Simulation summary

Within HSE06, P on Y's site in YAG (Y3Al5O12) in Ia-3d (remark: the host's gap may be too narrow) is found to have a (+2/0) CTL above the VBM of 2.86 eV and a (+2/0) CTL below the CBM of 3.44 eV.

Within rev-vdW-DF2 on r2SCAN+rVV10 geometries, single Ru atom on freestanding pristine monolayer WS2 in the 1H phase (remark: the same calculation in r2SCAN+rVV10 missed its lab check) is found to have an E_sheet + E_free atom − E_sheet+atom at the most stable site of 2.87 eV and an ETS (through-sheet penetration, free atom = 0) of 1.01 eV.

Within ωB97M-V//PBE0-D3(BJ), the gas-phase reaction Ru(dmpd)2 → Ru(dmpd) + dmpd (dmpd: 2,4-dimethylpentadienyl) (remark: not checked against measurements; unsure, as CCSD(T) disagrees) is found to have a bond dissociation enthalpy (BDE) at 298 K of 465.4 kJ mol⁻¹, a reaction Gibbs energy, ΔrG, at T = 298 K and p = 1 bar of 391 kJ mol⁻¹, a reaction Gibbs energy, ΔrG, at T = 500 K and p = 1 bar of 341 kJ mol⁻¹ and a reaction Gibbs energy, ΔrG, at T = 700 K and p = 1 bar of 291 kJ mol⁻¹.

gaseous Ta(SH)5 (name: pentakis(sulfanyl)tantalum) was studied in r2SCAN-D4//ωB97X-D3(BJ) (remark: not checked against measurements), where its VIE equals 8.89 eV, its adiabatic ionization potential equals 8.25 eV, its vertical electron affinity (VEA) equals 2.00 eV, its EA (adiabatic) equals 2.43 eV and its negative-ion vertical detachment energy equals 2.73 eV.

WSSe on WSe2 (bilayer, AbA CbC, S-W-Se bottom to top) (sites lettered from the bottom, anions in capitals, strained to a common lattice) was studied in r2SCAN+rVV10 (remark: not checked against measurements), where its total energy minus that of the AbA BaB stacking sequence equals 18.14 meV per unit cell, its distance from the top atomic plane of the lower layer to the bottom atomic plane of the upper layer equals 3.255 Å, its out-of-plane potential difference (top minus bottom, in vacuum) equals 634.9 mV, its rigid-layer shear (C) mode frequency equals 11.3 cm-1, its wavenumber of the rigid-layer breathing mode equals 24.2 cm-1 and its interlayer charge transfer (electrons moved from the lower to the upper layer) equals 2.24 ×10¹² cm⁻².

Within r2SCAN+rVV10, a surface Ru atom (bonded to O and 9 Ru, and to O of the adsorbate; 1.1 Å below the adsorbate-free surface's top heavy atom; one of 4 alike) beside reacted O3 (split into O (on Ru) and O2 (on Ru)) on Ru(0001), with a quarter layer of O in hcp hollows (2×2) (coverage 0.99 per nm²) (remark: other products may be lower) is found to have a Ru-O bond distance of 2.03 Å, a shortest Ru–Ru bond length of 2.56 Å, a longest Ru–Ru bond length of 2.87 Å and a Ru(surface)-O(adsorbate) bond distance of 2.10 Å.

Ta3S2 in Aem2, no. 39 (r2SCAN structure, axes c < a < b) was studied in r2SCAN + spin-orbit coupling + Boltzmann transport with a constant relaxation time (remark: the same calculation in r2SCAN missed its lab check on Hall coefficients for a constant mean free path; its Fermi surface is small, so slight doping could change this greatly; so anisotropic that a polycrystal's value can lie far from the mean), where its normal Hall coefficient at 295 K (low field along a, negative for n-type conduction) equals 72.9 ×10⁻¹⁰ m³/C, its low-field Hall coefficient R0 for H ∥ b at T = 295 K equals 180 ×10⁻¹⁰ m³/C, its ordinary part of the weak-field Hall coefficient at 295 K for H//c (RH < 0 if electron-like) equals -176 ×10⁻¹⁰ m³/C and its direction-averaged initial slope dρ_H/dB of the ordinary Hall resistivity at 295 K (negative if electron-like) equals 25.7 ×10⁻¹⁰ m³/C.

Within RPBE//r2SCAN+rVV10, the reaction SiMe3(NEt2) → C7H18NSi* + H* (by C-H scission; SiMe3(NEt2) = (diethylamino)trimethylsilane) on clean W(110) (1.13 nm² cell) (remark: not checked against measurements) is found to have a ΔEr for forming the adsorbed products from the non-interacting reactants, with the surface annealed of 0.32 eV.